First-principles data

Co$_{2}$AlRh$_{3}$Se$_{2}$S$_{6}$ (R-3m) by r2SCAN+rVV10 => net magnetization 0.0 μB per atom
CoRuSi2 (P4/mmm) by r2SCAN, with independent particles => 193 nm k value of the film 1.85, refractive index n of the film at 193 nm 2.96
NaIn$_{3}$S$_{5}$ (Pbam) by HSE06 => computed electronic band gap 2.2 eV
BaAuF (P4/nmm), (111) surface by r²SCAN => surface energy 0.5 J m-2
Ti$_{3}$V$_{2}$O$_{11}$ (C2) by r2SCAN+U => computed electronic band gap 2.0 eV
NaCoGe2O6 (P-31m), temperature: 300 by r²SCAN => lattice contribution to the c-axis thermal conductivity at 300 K from Boltzmann transport theory at the r2SCAN level 1.75 W/mK
germanium ditelluride (I-42d) by r²SCAN => net magnetization 0.0 μB per atom
ScTiSbO$_{6}$ (P4$_{2}$nm), (1 1 0) slab by r²SCAN => surface energy 1.0 J m-2
B₂S₄Zn (I-4, No. 82), temperature: 300 by Boltzmann equation in r2SCAN => directionally averaged lattice contribution to the thermal conductivity at 300 K (DFT, r2SCAN) 17.6 W/mK, κ$_{lat}$ along the lowest-conductivity axis (T = 300 K, BTE, r²SCAN) 16.99 W/mK, κ$_{ph}$ anisotropy ratio (max/min, 300 K, r2SCAN-BTE) 1.10, average phonon broadening relative to mode frequency at 300 K from the BTE with the r2SCAN functional 0.81 %, Wigner coherence term as a fraction of the total lattice thermal conductivity at 300 K (r2SCAN, Boltzmann transport) 0.64 %
CaCO3 (Cc), (110) surface by r²SCAN => surface energy 0.8 J m-2 [experiment: CaCO3 (R-3c): surface energy 0.23 J/m² (single crystal, 298 K)]
purple gold (AuAl$_{2}$) by G0W0 from r2SCAN => G0W0 electron lifetime at 2 eV 16.4 fs, mean free path for inelastic scattering of 2 eV electrons at the G0W0 level 12.2 nm, mean free path for inelastic scattering of 5 eV electrons at the G0W0 level 3.8 nm, τ$_{h}$ at 2 eV (G₀W₀) 6.3 fs, inelastic mean free path (IMFP) of 2 eV holes from G₀W₀ 6.1 nm
Sn$_{3}$S$_{5}$ (R3m) by HSE06+D3 => net magnetization 0.0 μB per atom
Tl2La4Ag4Te9 (C2/m), temperature: 300 by HSE06 => c-axis lattice thermal conductivity at 300 K from the Boltzmann transport equation with HSE06 0.26 W/mK
KNaAl2Te4 (P4/mcc), (110) surface by r2SCAN+rVV10 (remark: may be polar) => surface energy 0.8 J m-2
ScHfN$_{2}$ (R-3m) by the RPA on formation and cohesion (on r2SCAN's orbitals) => RPA formation energy -1.98 eV atom⁻¹, atomisation energy per atom within the random phase approximation (RPA) 6.94 eV atom⁻¹
Ba$_{3}$Bi$_{4}$ (Fdd2), temperature: 600, bands: hse06, doping: 20 by Boltzmann transport with scattering in proportion to the density of states (r2SCAN's bands fitted to HSE06's, with spin-orbit coupling) => Seebeck coefficient at 600 K and an electron concentration of 10²⁰ cm⁻³ with a scattering rate proportional to the density of states -30 uV/K, S (p = 10²⁰ cm⁻³, T = 600 K, τ⁻¹ ∝ DOS) 56 uV/K